DFT results

the (2-1-12) PmTiSbO6 surface in P312 was studied in r2SCAN, where its surface energy σ equals 1.11 J/m².
the (131) HfNb5C6 surface in C2/m was studied in r2SCAN, where its surface energy σ equals 1.63 J/m².